First-principles data

DFT-r2SCAN gives an O atom (bonded to 1 In and 3 Zn; 3.21 Å from the defect) at an O vacancy holding one H (charge +1; as H on metal; the missing O was bonded to 2 In and 2 Zn; nearest metals Zn at 1.9 Å, In at 2.1 Å, In at 2.2 Å, Zn at 2.3 Å and Zn at 3.0 Å) in non-crystalline In-Zn oxide of metal composition In:Zn = 1:1 (remark: such values missed their lab check; a learned potential made the glass) a ¹⁷O NMR quadrupolar coupling parameter C_Q of 2.86 MHz and an electric field gradient asymmetry parameter of 0.40.
rev-vdW-DF2 gives the band of the antisymmetric Si-C stretch of CH3 bonded to Si (mixed with the rock of CH3 bonded to Si; 2 modes per cell) at the reacting site before the step O-SiMe3* + AlCl3 → O-AlCl2* + SiMe3Cl (earlier: SiMe3(NMe2) binds at O-H and loses NMe2 as HNMe2) on α-cristobalite SiO2(101) with 4.9 single silanols per nm² (1.6 nm² cell) (remark: such values missed their lab check in r2SCAN+rVV10; less sure, as it couples to atoms that were held) an intensity-weighted mean harmonic frequency of 676 cm^-1.